First-principles data

## slab model of the tetragonal Hf0.5Zr0.5O2 (100) surface (P42/nmc, free-standing, 8 cation layers), indexing cell: 3.6 × 3.6 × 5.2 Å, cation order: alternating Hf/Zr planes, HCl coverage: 1 per 37 Å² cell on each face
LDA on r2SCAN+rVV10 geometries results
remark: not checked against measurements
surface formation energy (mean of both faces, relative to the crystal and free HCl at 0 K): 0.57 J/m2
total energy referenced to the bulk monoclinic (P21/c) crystal and isolated HCl molecules at T = 0 K: 249.4 meV per cation
parent-crystal ΔE vs. bulk monoclinic (P21/c): 84.5 meV per cation

## Pbcn TiO2 (100) slab model (α-PbO2 prototype, 6 cation layers, no substrate), planes indexed using lattice constants 4.5, 5.5, 4.9 Å, after adsorption of 1 HF on each face of the 27 Å² cell
r2SCAN on r2SCAN+rVV10 geometries results
remark: not checked against measurements
surface formation energy (mean of both faces, relative to the crystal and free HF at 0 K): 0.29 J/m2
adsorption energy per HF relative to the bare film (negative if favorable): -1.982 eV

## polar o-HfO2 (010) (bulk Pmn2_1, free-standing slab, 6 cation layers), planes indexed using lattice constants 3.4, 5.1, 3.8 Å, after adsorption of 2 H2O on each face of the 26 Å² cell
PBEsol on r2SCAN+rVV10 geometries results
remark: the same calculation in r2SCAN+rVV10 missed its lab check
surface formation energy (mean of both faces, relative to the crystal and free H2O at 0 K): -0.08 J/m2
adsorption energy per H2O relative to the bare film (negative if favorable): -0.866 eV

## cubic Pt (platinum) [Fm-3m], (11 -1 1) facet, off-cut from (100), not reconstructed
PBEsol results
remark: not checked against measurements
surface formation energy: 2.24 J/m2

## freestanding (010)-oriented ZrO2 thin film 6 cation layers thick, cut from the ferroelectric orthorhombic Pca2_1 phase, polar c direction, ε∥ = -3% (biaxial), both faces bare
LDA on r2SCAN+rVV10 geometries results
remark: not checked against measurements; it may have no barrier to the lower form; only metastable
surface formation energy (mean of both faces, relative to the equally strained crystal): 2.16 J/m2
relative energy (unstrained monoclinic P21/c bulk taken as zero): 632.6 meV per cation
magnitude of the vacuum-level offset between the two faces: 0.03 eV

## 3-cation-layer free-standing (001) slab of C2/m θ-Al2O3, indices based on a 11.8 × 2.9 × 5.6 Å unit cell, bare surfaces
r2SCAN on r2SCAN+rVV10 geometries results
remark: not checked against measurements; it may have no barrier to the lower form; only metastable
surface formation energy (mean of both faces): 2.07 J/m2
E − E_bulk (α, corundum, R-3c): 790.0 meV per cation
magnitude of the vacuum-level offset between the two faces: 0.65 eV

## a free-standing (01-11) film of 6 cation layers cut from hexagonal (P-3m1) La2O3, indexed on a 3.9 × 3.9 × 6.1 Å cell, at +2% biaxial strain, bare
one-shot HSE06 on r2SCAN+rVV10 orbitals and geometries results
remark: not checked against measurements
surface formation energy (mean of both faces, relative to the equally strained crystal): 0.71 J/m2
energy relative to the bulk hexagonal (P-3m1) phase without strain: 216.0 meV per cation
energy of the equally strained crystal that it was cut from relative to the bulk hexagonal (P-3m1) phase without strain: 5.7 meV per cation

## unsupported (100) thin film of fluorite-structured CeO2 (Fm-3m) with 6 cation layers, 29 Å² surface cell, 1 O swapped for NH on each of the top and bottom faces
PBEsol on r2SCAN+rVV10 geometries results
remark: not checked against measurements
surface formation energy (mean of both faces, relative to the crystal and free NH3 and H2O at 0 K): 2.27 J/m2
energy relative to the bulk cubic (fluorite, Fm-3m) phase and free NH3 and H2O at 0 K: 696.8 meV per cation
substitution energy relative to the clean slab, per O replaced by NH, with NH3 as reactant and H2O as by-product (negative if exothermic): 1.169 eV